We ran HSE06@PBE on SrSnS2 in P21/c (on the lattice of BaSnS2) and found that its computed minimum direct band gap is 1.906 eV.
When Nb₂O₈ScY in P1, no. 1 is calculated with GGA-PBE, the computed minimum direct band gap is 2.975 eV.
When a sheet of Ga2SeS is calculated with PBE+D3(BJ), the computed minimum direct band gap is 2.389 eV.
When BAs (F-43m) is measured, the smallest direct gap is 4.12 eV (298 K, ellipsometry). When wurtzite BAs in P63mc is calculated with GW (G₀W₀@PBEsol), the computed minimum direct band gap is 2.939 eV.
We ran HSE on Ge2SbGaSe5 in P3m1 and found that its computed minimum direct band gap is 0.587 eV.
We ran HSE06@PBE on alpha-quartz beryllium fluoride and found that its computed minimum direct band gap is 10.85 eV.
When ordered WS₁.₂₅Se₀.₇₅ in Pm, no. 6 ((001)-plane biaxial strain: -1%) is calculated with HSE06@PBE, the computed minimum direct band gap is 1.550 eV.
We ran HSE06@PBE on ordered Ge₀.₅Si₂.₅N₄ in I4̄, no. 82 ((100)-plane biaxial strain: +0.75%) and found that its computed minimum direct band gap is 5.137 eV.
When Cs₅LiS₆ in Amm2, no. 38 is calculated with HSE06@PBE, the computed minimum direct band gap is 2.496 eV.
When ordered YSc₀.₅Al₀.₅N₂ in Pmm2, no. 25 is calculated with r²SCAN, the computed minimum direct band gap is 1.789 eV.
As measured, unstrained CuGaSSe (I-42d) has an optical gap of 1.92 eV (temperature not clearly stated, probably 77 K, absorption). We ran HSE06+D3(BJ)-ATM on CuGaSSe in Cc, no. 9 ((001)-plane biaxial strain: -0.75%) and found that its computed minimum direct band gap is 1.561 eV.
When KLuMgN₂ in P4̄m2, no. 115 (under an applied pressure of 3 GPa) is calculated with HSE06@PBE, the computed minimum direct band gap is 3.231 eV.
When AlGa₅P₆ in P3m1, no. 156 ((0001)-plane biaxial strain: -1%) is calculated with HSE06@PBE, the computed minimum direct band gap is 2.324 eV.
Experiment gives unstrained SiC (3C, F-43m) a smallest direct gap of 6.0 eV (298 K). We ran GW (G₀W₀@PBE) on 3C-SiC in F-43m (-2% biaxial strain in the (001) plane) and found that its computed minimum direct band gap is 5.596 eV.
When potassium sulphide in Pnma, no. 62 (with the lattice vectors of Rb₂S) is calculated with HSE06@PBE, the computed minimum direct band gap is 2.989 eV.
When Al₂InN₄Y in I4̄m2, no. 119 is calculated with HSE03, the computed minimum direct band gap is 2.102 eV.
We ran B3LYP+D3(BJ) on ordered Zr₀.₇₅Hf₀.₂₅O₂ in P4/mmm, no. 123 (under an applied pressure of 4.5 GPa) and found that its computed minimum direct band gap is 5.558 eV.
We ran GGA-PBE on ordered Cs₀.₅Rb₀.₅CuHfN₂ in I4̄2m, no. 121 (+1.5% biaxial strain in (001), no Poisson relaxation) (remark: doubtful: the gap is so narrow that the bands may be crossed or inverted) and found that its computed minimum direct band gap is 0.690 eV.
When nitratine (NaNO3) in R-3c (+1% uniaxial strain along [11-20]) is calculated with HSE06@PBE, the computed minimum direct band gap is 5.508 eV.
We ran HSE06+D3(BJ) on ordered Hg₀.₂₅Zn₀.₇₅Se₀.₅Te₀.₅ in P3m1, no. 156 ((0001)-plane biaxial strain: +1.5%) and found that its computed minimum direct band gap is 0.481 eV.
We ran GGA-PBEsol on ordered GaAs₀.₈Sb₀.₂ in Cm, no. 8 ([010] axis strained uniaxially by +1.5%) and found that its computed minimum direct band gap is 0.172 eV.
We ran HSE06@PBE on hexagonal lanthanum oxysulfide and found that its computed minimum direct band gap is 4.844 eV.
We ran WC on ordered K₀.₅Na₀.₅GaTe₂ in I422, no. 97 ([110] axis strained uniaxially by +2%) and found that its computed minimum direct band gap is 0.542 eV.
Measurements on NaBr (Fm-3m) find a band gap of 7.5 eV (rock-salt, approximate). We ran GW (G₀W₀@LDA) on rocksalt sodium bromide in Fm3̄m, no. 225 and found that its computed minimum direct band gap is 6.554 eV.